Computed values

| Formula | Space group | Theory | Calculated smallest valence-to-conduction band separation at the same k-point [eV] | observed |
|---|---|---|---|---|
| lead selenide | No. 63 | HSE06 | 1.27 | PbSe (rocksalt, Fm-3m): smallest direct gap 0.29 eV (300 K, direct) |